Compound  Space group  Method  Shear modulus [GPa]  Young's modulus [GPa]
NiMo2C2  I4/mmm  DFT-r2SCAN  121.9  318
PdMg2Sr  Cmcm  DFT-r2SCAN  18  47